gas-phase dissociative ionization e⁻ + AlCpH → AlH⁺ + Cp + 2 e⁻ / r2SCAN-D4//ωB97X-D3(BJ) (remark: not checked against measurements) / thermochemical reaction threshold ΔE(0 K): 10.40 eV
an adlayer of atomic F on Co/Si-terminated CoSi2(110), 1.21 nm² cell / r2SCAN+rVV10//rev-vdW-DF2 (remark: not checked against measurements) / integral formation energy per adsorbate at 0.8 nm⁻², referred to gaseous F2: -4.12 eV / integral formation energy per adsorbate at 2.5 nm⁻², referred to gaseous F2: -4.18 eV
HfSi (hafnium monosilicide) [Pnma, no. 62], (001) slab, outer planes as cut: Hf/Si/Si/Hf at depths of 0.0/0.1/1.2/1.3 Å, axes: 6.9 × 3.8 × 5.2 Å / rev-vdW-DF2 (remark: not checked against measurements) / surface energy γ: 2.08 J/m^2
Ru(0001) with 1.0 Cl per nm² on its terrace, etch step *Ru + *Cl → RuCl(g) (the Ru is an adatom, and takes Cl from the terrace), 1.01 nm² cell / r2SCAN+rVV10 (remark: the open-shell product is less sure) / ΔZPE of reaction with the products at infinite separation: -0.05 eV
free-standing (011) slab of polar orthorhombic (Pca21) Hf0.5Zr0.5O2 with 6 cation layers, polar axis c, Hf and Zr in alternate planes, with 1 × (F⁻ added on the positive face and O replaced by F on the negative face) per 37 Å² cell / one-shot HSE06 on r2SCAN+rVV10 orbitals and geometries (remark: not checked against measurements; the k-mesh can miss a band edge) / surface ionization energy at the positive end of the polarization: 8.83 eV / ionisation energy at the polarisation's negative face: 6.94 eV / χ (P⁺ surface): 3.64 eV / E_vac − E_CBM at the negative polar face: 1.75 eV / calculated energy band gap (counting any surface states): 5.19 eV
diamond-cubic germanium [Fd-3m, no. 227], substitutional Ag impurity, net spin 2 μB at charge -1 and 1 μB at charge -2 / DD-r2SCAN (remark: the spin is unsure; such values missed their lab check) / luminescence band width at 0 K for capture of an electron by the defect with charge -1: 0.08 eV / luminescence band width at 0 K for capture of a hole by the defect with charge -2: 0.05 eV
gas-phase dissociative ionization e⁻ + TiCl3(OiPr) → TiCl3⁺ + OiPr + 2 e⁻ / PBE0-D3(BJ)//ωB97X-D3(BJ) (remark: not checked against measurements) / thermochemical reaction threshold ΔE(0 K): 13.00 eV
4H-silicon carbide, W-on-Si substitution, on the quasi-cubic site of Si, net spin 1 μB at charge +1 and 2 μB at charge 0 / HISS / generalised configuration coordinate offset ΔQ between the +1 and 0 charge states: 0.79 amu^½ Å / max. atomic displacement, +1/0: 0.06 Å
COH adsorbed on the Rh(211) surface / rev-vdW-DF2 / shortest C-Rh distance (adsorbate C, surface Rh): 1.98 Å / d(C–O) in the adsorbate: 1.34 Å / d(O–H) in the adsorbate: 0.98 Å
PCl3/α-cristobalite SiO2(101), single-silanol density 4.9 nm⁻², coverage 0.61 per nm², intact / r2SCAN+rVV10 / adsorbate net charge from Bader analysis: 0.02 e / vacuum level shift ΔE_vac due to adsorption: -0.01 eV
the reaction Ir(CH2CHCH2)(CO)3* + O* → Ir(CH2CHCH)(CO)3* + OH* on Ir(111) / harmonic transition-state theory on RPBE//rev-vdW-DF2 (remark: a bond is so stretched that an adsorbate may be little more than its pieces; a ligand is bound by another atom than usual) / log10 of the site-normalized forward rate constant in s⁻¹ at unit coverages, 200 °C: -4.2 / log10 of the site-normalized forward rate constant in s⁻¹ at unit coverages, 300 °C: -1.3 / log10 of the site-normalized forward rate constant in s⁻¹ at unit coverages, 400 °C: 0.7
the gas-phase dissociative electron attachment e⁻ + RuO2(OH)2 → RuO(OH)2⁻ + O / r2SCAN-D4//ωB97X-D3(BJ) (remark: not checked against measurements) / thermochemical reaction threshold ΔE(0 K): 2.71 eV
a free-standing (101) film of 8 cation layers cut from polar orthorhombic (Pca21) ZrO2, polar axis c, with 1 × (NH2⁻ added on the positive face and H⁺ added on the negative face) per 37 Å² cell / one-shot HSE06 on r2SCAN+rVV10 orbitals and geometries (remark: this method missed its lab check; sensitive to the arrangement of H; the k-mesh can miss a band edge) / ionisation energy from the bulk band edge (polarisation's positive face): 7.09 eV / bulk-referenced ionization potential of the negatively polarized surface: 6.91 eV
(010) surface of α-MoO3 with 1.5 HF per nm² adsorbed on the clean surface, 1.29 nm² cell / r2SCAN+rVV10 (remark: the slab may be too thin) / mean Bader charge per added fluorine atom bonded to 1 H: -0.76 e / mean bonded F-H interatomic distance, added F attached to 1 H: 0.944 Å
β-silicon nitride, Fe-on-Si substitution, with the pure elements as reservoirs / r2SCAN with HSE06 band edges (remark: not checked against measurements) / formation energy (E_F = E_g/2): 3.31 eV / q minimizing the formation energy E_f(q) at E_F = E_g/2 above the VBM: -1 e
gaseous MoH⁻, quintet, anion of: molybdenum monohydride / B2GP-PLYP-D3(BJ)//ωB97X-D3(BJ) (remark: a ground state's spin is unsure; spin-contaminated) / ΔE_elec (septet minus quintet): 0.12 eV